First-principles data

| formula | space group | case | functional | result |
|---|---|---|---|---|
| Ga2ZnAgSc4 | R-3m | La_Sc (8-fold site), on 1 of 16 sublattice sites | r²SCAN | substitution energy 0.94 eV |
| HgK2GeSe4 | I-42m | - | PBEsol | bulk modulus 23 GPa |